First-principles data

Task: estimate the DFT (PBEsol) result for Pb3S5Zn2 (No. 8).
Answer: unit-cell parameter a 6.867 Å, b-axis length 3.965 Å and c 17.59 Å

Q: What does r2SCAN meta-GGA give for Heusler Co2GaMn?
A: The unit-cell parameter a is 5.677 Å.
As measured, Co2GaMn (Fm-3m) has a = 5.77 Å (L21, 298 K).

Q: What does r2SCAN meta-GGA give for Rb substituting for Ba (6-fold site) in Ba2Ca2PBiO (I4mm) (1 in 10)?
A: The unit-cell parameter a is 4.774 Å, the c is 17.69 Å, the mean dopant–neighbour distance over the 6 closest atoms is 3.561 Å and the ΔV_atom/V_atom is 0.287 %.

Q: What does r2SCAN meta-GGA give for Al5Ni3Pt2 (No. 123)?
A: The unit-cell parameter a is 2.950 Å and the c is 14.72 Å.

Q: What does r2SCAN meta-GGA give for AuRh2Y5 (No. 69)?
A: The unit-cell parameter a is 10.70 Å, the b-axis length is 10.72 Å and the c is 13.58 Å.

Q: What does r2SCAN meta-GGA give for AgCdCuGeSe4 (No. 82)?
A: The unit-cell parameter a is 5.890 Å and the c is 11.38 Å.

Task: estimate the r2SCAN meta-GGA result for In-site Cd (site 1 of 3) in GaIn3P2Sb2 (No. 6) (1-in-12 replacement).
Answer: unit-cell parameter a 7.439 Å, b-axis length 4.284 Å, c 7.614 Å, mean dopant–neighbour distance over the 4 closest atoms 2.675 Å and ΔV_atom/V_atom -0.784 %

Task: estimate the r2SCAN meta-GGA result for Ge substituting for P (next to 2 Al and 2 Ga) in Ga4Al3P2As5 (P1) (1 in 4).
Answer: unit-cell parameter a 3.972 Å, b-axis length 6.891 Å, c 12.00 Å, mean dopant–neighbour distance over the 4 closest atoms 2.435 Å and ΔV_atom/V_atom 1.095 %

Task: estimate the r2SCAN meta-GGA result for a substitutional La impurity in α-W (La doping level: 12.5%).
Answer: unit-cell parameter a 3.240 Å, mean dopant–neighbour distance over the 8 closest atoms 2.806 Å and ΔV_atom/V_atom 6.855 %

Task: estimate the r2SCAN meta-GGA result for In-site Rh in chalcopyrite CuInS2 (No. 122) (1-in-8 replacement).
Answer: unit-cell parameter a 5.526 Å, c 10.86 Å, mean dopant–neighbour distance over the 4 closest atoms 2.313 Å and ΔV_atom/V_atom -2.264 %

Q: What does r2SCAN meta-GGA give for Pt-site Zn in Mg5PtY (No. 63) (1-in-6 replacement)?
A: The unit-cell parameter a is 4.297 Å, the b-axis length is 10.12 Å, the c is 14.25 Å, the mean dopant–neighbour distance over the 9 closest atoms is 2.881 Å and the ΔV_atom/V_atom is 0.449 %.

Q: What does r2SCAN meta-GGA give for K3ZnF6 (I4/m)?
A: The unit-cell parameter a is 6.014 Å and the c is 8.949 Å.